First-principles data

Formula, Symmetry, Method, ΔEf [eV/atom], experiment
Ac3O4, P-31m, DFT-r2SCAN, -3.39, -
Rh15IrAs8, P-42m, DFT-r2SCAN, -0.50, -
Ti6C5, C2/m, DFT-r2SCAN, -0.98, -
LaNiIn, Pnma, DFT-PBEsol, -0.47, -
microcline (KAlSi3O8), -, DFT-PBEsol, -2.86, "formation enthalpy = -3968.1 kJ/mol (microcline, 298 K)"
Ba12Lu23AuO48, P1, DFT-r2SCAN, -3.42, -
CaB2C2, I4/mcm, HSEsol, -0.37, -
LaHfAsS2, Pnma, r²SCAN+rVV10, -1.86, -
eta-Ti4Cu2O, -, DFT-r2SCAN, -0.97, -
In3GaGe10N16, P1, DFT-r2SCAN, -0.05, -
V4Pt2C3, P-3m1, DFT-r2SCAN, -0.57, -
Ba6ZnSnON, P2, DFT-r2SCAN, -0.98, -
Mg31Zn8GeO40, P4/m, DFT-r2SCAN, -2.61, -
CdZn4Se5, I-4, DFT-r2SCAN, -0.83, -
Y2NS, R-3m, DFT-r2SCAN, -2.10, -
LiBiTeO6, P4_2nm, r²SCAN+rVV10, -1.28, -